DFT-LDA gives Al2 As1 Ga1 Sb2 (P3m1) (-2.25% isotropic strain within the (0001) plane) a volume of 25.3 Å³/atom.

DFT (PBE) predicts that ZnO (P42/mnm) has an energy relative to the wurtzite structure of 23.08 meV/atom.

r²SCAN+D3(BJ) predicts that Zr2TiSSe5 (Cm) (at 1 GPa) has a longest distance from Se to its first shell of neighbours of 2.685 Å and a change in volume of -2.824 %.

DFT (PBE) predicts that O4 Si1 Ti1 (P6_3mc) (remark: doubtful) has a hole mass (harmonic mean over directions) of 1.817 m_e.

DFT-LDA predicts that ordered Sn0.5Si0.5O2 (Cmmm) (-1.6% isotropic strain within the (100) plane) (remark: without LO-TO splitting) has a top optical phonon of 883 cm-1.

DFT (PBEsol) gives MgHfSc2 intermetallic (Pmm2) (at 8 GPa) a volume of 20.1 Å³/atom.

SevenNet-l3i5 (machine-learned potential) gives C5 Si3 (P-43m) (-1.5% isotropic strain within the (001) plane) an energy relative to the unstrained cell of 5.336 meV/atom and a mean in-plane stress, positive in tension of -6.129 GPa.

MACE-MPA-0 (machine-learned potential) gives SmGd intermetallic (P6_3/mmc) a bulk modulus of 40 GPa.

DFT (PBEsol) gives the yttrium scandium indium nitride Y2ScInN4 (P2/m) (remark: doubtful) a static permittivity of 62.8.

AM05 predicts that the lanthanum cobalt bromide La3CoBr3 (Pm-3m) has a density of states within about 0.2 eV of the Fermi level of 1.058 states/eV per atom.

r²SCAN+rVV10 predicts that ordered Sn1.5Ge0.5C (P3m1) (at 4 GPa) has a lattice constant a of 3.515 Å, a lattice constant c of 21.08 Å, a density of 6.665 g/cm³, a mean distance to the nearest neighbour of 2.298 Å, a shortest distance from C to its first shell of neighbours of 2.156 Å and a longest distance from C to its first shell of neighbours of 2.169 Å.

DFT (PBEsol) predicts that the lithium rubidium bismuth iodide Li2RbBiI6 (Fm-3m) (remark: doubtful) has a hole mass (harmonic mean over directions) of 1.378 m_e.